DFT results

Q: What does PBE+U give for BaCaPb<sub>2</sub>Ti<sub>4</sub>O<sub>12</sub> in No. 38 (remark: doubtful: it includes the strain energy of another functional's geometry)?
A: The energy of mixing from BaPbTi2O6 and CaPbTi2O6 in the Pmm2 structure is -0.430 meV/atom.